quartz-type GeO2, aluminum incorporated on the germanium sublattice (Al_Ge), charge +1, spin 1, about C2 symmetry, nucleus: Ge with 4 O at 1.72 to 1.75 Å, 3.76 Å from the atom with the most spin, mean of 2 alike | r2SCAN on HSE06 geometries | nuclear quadrupole coupling constant CQ of ⁷³Ge 10.0 MHz | net unpaired spin inside the atomic Voronoi polyhedron -0.001 electrons